crystal & symmetry & system & theory & remark & result & lab value \\
\hline
ordered Zr₀.₅Ti₀.₅Ge₀.₅Si₁.₅ (100) surface & C2 & t_film = 4.3 Å & DFT-LDA & - & surface energy 1.71 J/m² & - \\
SnCu intermetallic & - & (101̄0) thin film, roughly 11 Å in thickness, outermost Sn sites occupied by Pd & DFT-LDA & - & mean distance to the nearest neighbour 2.456 Å; height between the outermost atoms 7.436 Å; distance from a replaced site to the nearest atom of the rest of the film 2.533 Å & - \\
marcasite-type ruthenium diphosphide (100) surface & - & t_film = 12.8 Å & DFT (PBEsol) & - & mean distance to the nearest neighbour 2.252 Å; distance between the film's outermost nuclei 11.80 Å; shortest distance between two atoms 2.207 Å & - \\
BiI3-type ferric chloride & - & free-standing 2D crystal, 3-layer stack & rev-vdW-DF2 & not the ground state & ionization potential 7.35 eV & - \\
α-Sr₂CrO₄ (001) surface & I4/mmm & t_film = 18.8 Å & DFT (PBE) & doubtful: it includes the strain energy of another functional's geometry & surface energy 0.62 J/m² & - \\
4H-zinc sulfide & - & substitutional cadmium on the zinc site (Cd_{Zn}) (site 1 of 2), substitution level 1/16 & PBEsol+D3(BJ) & - & calculated widest gap near the Fermi level 2.067 eV; calculated gap between filled and empty levels 2.067 eV & undoped ZnS (4H, P63mc): band gap = 3.85 eV \\
Ir₃Rh intermetallic & C2/m & (010) slab, t_film = 6.8 Å & DFT (r2SCAN) & - & density of states within about 0.2 eV of the Fermi level 1.487 states/eV per atom & - \\
ordered Ge₀.₅Si₀.₅P & Cm & free-standing 2D crystal, 2-layer stack & PBE+D3(BJ) & - & cleavage energy 0.45 J/m² & - \\
Cu₂S₃O₁₂ & R3̄ & substitutional nickel on the copper site (Ni_{Cu}) (site 2 of 2), substitution level 1/4 & DFT (PBE) & - & lattice constant a 8.170 Å; lattice constant c 22.58 Å; mean distance from the doped site to its 6 nearest neighbours 1.941 Å; change in volume per atom -3.191 % & - \\
InGa₂PAs₂ & P3m1 & substitutional lead on the indium site (Pb_{In}), substitution level 1/4 & rSCAN & doubtful: it includes the strain energy of another functional's geometry & substitution energy 1.66 eV & - \\
spinel magnesium orthosilicate & - & neutral magnesium vacancy defect (Vac_{Mg}), simulation box of 56 atoms & DFT (PBE) & - & mean outward shift of the defect site's first shell of neighbours 0.100 Å; largest shift of a host atom 0.144 Å & - \\
TiVCo2Si2 & P21/m & (010) surface, 5.4 Å film & DFT (PBE) & doubtful: it includes the strain energy of another functional's geometry & surface energy 2.66 J/m² & - \\